{"formula": "germanium impurity at the (11-22)[1-100] symmetric tilt boundary in hexagonal close-packed ruthenium", "case": "one solute per 0.95 nm² of boundary area", "xc": "PBEsol", "remark": "the same calculation in r2SCAN missed its lab check", "segregation energy from a substitutional site in bulk Ru (negative if bound) (most stable site) [eV]": -0.38}